Calculated properties

crystal; space group; case; theory; remark; result
Sr2NCl; R-3m; C_{N}, under +1% of biaxial strain in the (0001) plane, 1 in 7; r²SCAN+D3(BJ); doubtful: it includes the strain energy of another functional's geometry; substitution energy 3.9 eV
ordered Sc0.75Al0.25N; R-3m; (11-20) slab, 6.3 Å film; MACE-MPA-0 (machine-learned potential); -; surface energy 2.1 J/m2
In6AlGaSe8 (indium aluminum gallium selenide); P-42m; -; PET-OMAD-S (machine-learned potential); -; volume 26 Å³/atom
AlGaIn4As5P; Cm; -; GGA-PBE; -; "density 4.928 g/cm³; mean distance to the nearest neighbour 2.561 Å; lattice constant a 18.52 Å; lattice constant b 4.238 Å; lattice constant c 8.483 Å; β of the conventional cell 103.2 °"
Mg4GeSiO8; P3m1; Si_{i}^0, 28-atom cell; GGA-PBEsol; -; largest shift of a host atom 0.471 Å
TiSe2 (titanium selenide); -; two-dimensional structure, under +3% of biaxial strain in its plane; PBEsol+SOC; -; density of states within about 0.4 eV of the Fermi level 0.267 states/eV per atom
CsCl-type RuTi; -; Sc_{Ti}, 1 in 16; r2SCAN meta-GGA; -; density of states within about 0.4 eV of the Fermi level 0.232 states/eV per atom
GeBiTe2; P2/m; -; GGA-PBEsol; -; "density of states within about 0.2 eV of the Fermi level 0.498 states/eV per atom; mean Fermi velocity 7.818 10⁵ m/s"